Calculated properties

According to ωB97M-V//ωB97X-D3(BJ), the vapor-phase conversion of Ru(CO)₃ into RuHCl(CO)₃ via HCl oxidative addition (remark: this method missed its lab check on transition metals' reaction enthalpies) has a reaction enthalpy at 298 K of -214.7 kJ/mol, a Gibbs energy of reaction at 100 °C and 1 bar of -159.4 kJ/mol, a Gibbs energy of reaction at 200 °C and 1 bar of -144.2 kJ/mol, a Gibbs energy of reaction at 300 °C and 1 bar of -129.0 kJ/mol and a Gibbs energy of reaction at 400 °C and 1 bar of -113.8 kJ/mol. According to CCSD(T)//ωB97X-D3(BJ), the gas-phase reaction C6H5NH2 + Si(OCH3)(OSiH3)3 → Si(OH)(OSiH3)3 + C6H5NHCH3 (second reactant: a molecular model of a methoxy group; surface modeled: silica) (remark: not checked against measurements) has a reaction enthalpy at 298 K of -27.3 kJ/mol. According to ωB97M(2)//PBE0-D3(BJ), the gas-phase reaction Ga(iPr)3 + HF → Ga(iPr)2F + C3H8 has a reaction enthalpy at 298 K of -135.3 kJ/mol. At the ωB97M-V//PBE0-D3(BJ) in PySCF level, the gas-phase reaction InH2(NCO) → InH + HNCO (remark: not checked against measurements) shows a reaction enthalpy at 298 K of 77.8 kJ/mol. According to PW6B95-D3(BJ)//ωB97X-D3(BJ), the gas-phase oxidative addition Ir(acac)(cod) + Si2H6 → Ir(SiH3)2(acac)(cod) (acac: acetylacetonate, cod: 1,5-cyclooctadiene) (remark: the same calculation in ωB97M-V missed its lab check on transition metals' reaction enthalpies) has a reaction enthalpy at 298 K of -74.2 kJ/mol. At the ωB97M(2)//PBE0-D3(BJ) level, the gas-phase reaction Co(Me-amd)2 → Co(CH3NC(CH3)N)(Me-amd) + CH3 (Me-amd: N,N'-dimethylacetamidinate) (remark: not checked against measurements; a ground state's spin is unsure) shows a reaction enthalpy at 298 K of 277.7 kJ/mol. At the ωB97M(2)//PBE0-D3(BJ) level, the gas-phase reaction BH2OCH(CH2N(CH3)2)(CH3) → CH3N(CH3)CH2CHCH2 + BH2OH (remark: not checked against measurements) shows a reaction enthalpy at 298 K of 117.5 kJ/mol. At the ωB97M-V//PBE0-D3(BJ) level, the gas-phase reaction SiH2(NHtBu)2 + HF → SiHF(NHtBu)2 + H2 shows a reaction enthalpy at 298 K of -149.9 kJ/mol, a Gibbs energy of reaction at 298 K and 1 bar of -143 kJ/mol, a Gibbs energy of reaction at 500 K and 1 bar of -139 kJ/mol and a Gibbs energy of reaction at 700 K and 1 bar of -135 kJ/mol. According to r2SCAN-D4//ωB97X-D3(BJ), the homogeneous gas-phase silylation step InF₃ + SiH₄ → In(SiH₃)F₂ + HF (remark: not checked against measurements) has a reaction enthalpy at 298 K of -19.4 kJ/mol. At the ωB97M-V//PBE0-D3(BJ) level, the gas-phase reaction Ni(acac)2 + NH3 → Ni(NH2)(acac) + Hacac (acac: acetylacetonato) (remark: not checked against measurements; spin-contaminated; a ground state's spin is unsure) shows a reaction enthalpy at 298 K of 126.6 kJ/mol, a Gibbs energy of reaction at 298 K and 1 bar of 101 kJ/mol, a Gibbs energy of reaction at 500 K and 1 bar of 83 kJ/mol and a Gibbs energy of reaction at 700 K and 1 bar of 64 kJ/mol. According to ωB97M(2)//PBE0-D3(BJ), the gas-phase reaction VCp2 + H2O → VCp(OH) + CpH (remark: not checked against measurements) has a reaction enthalpy at 298 K of 126.3 kJ/mol. According to r2SCAN-D4//ωB97X-D3(BJ), the gas-phase addition MoOCl3 + SiH4 → MoH(SiH3O)Cl3 (remark: not checked against measurements) has a reaction enthalpy at 298 K of -25.6 kJ/mol. At the PBE0-D3(BJ) level, the gas-phase reaction SnH3(OEt) → SnH4 + MeCHO (remark: not checked against measurements) shows a reaction enthalpy at 298 K of 77.6 kJ/mol and a reaction entropy at 298 K and 1 bar of 141 J/(mol K). At the PBE0-D3(BJ) level, the gas-phase reaction CH3CHNCH3 → CH3CHN + CH3 shows a reaction enthalpy at 298 K of 306.3 kJ/mol and a reaction entropy at 298 K and 1 bar of 167 J/(mol K). According to r2SCAN-D4//ωB97X-D3(BJ), the homogeneous gas-phase silylation step WCl₅ + Si₂H₆ → W(SiH₃)Cl₄ + SiH₃Cl (remark: not checked against measurements; strong spin-orbit coupling is left out) has a reaction enthalpy at 298 K of -3.2 kJ/mol. At the ωB97M-V//PBE0-D3(BJ) in PySCF level, the gas-phase reaction Ba(OtBu)2 → Ba(OH)(OtBu) + Me2C=CH2 (remark: not checked against measurements) shows a reaction enthalpy at 298 K of 64.4 kJ/mol.